First-principles data

rVV10 predicts that C₈H₂I₄O₄ in No. 12 has an average distance from the I site to the atoms in its nearest-neighbour shell of 2.117 angstrom. rVV10 predicts that C₁₀H₄I₂N₄S₄ in No. 14 has an average distance from the I site to the atoms in its nearest-neighbour shell of 2.107 angstrom. r2SCAN+rVV10 predicts that I₄InOW in No. 12 has an average distance from the I site to the atoms in its nearest-neighbour shell of 2.732 angstrom. r2SCAN+rVV10 predicts that AuI₄Tl in No. 12 has an average distance from the I site to the atoms in its nearest-neighbour shell of 2.656 angstrom.